Crystal & Symmetry & Functional & Remark & Maximum zone-center phonon frequency (no LO-TO splitting) [1/cm] \\
\hline
Sc2Ru4ZnGa & P4/mmm, tetragonal & MACE-MPA-0 (machine-learned potential) & without LO-TO splitting & 225 \\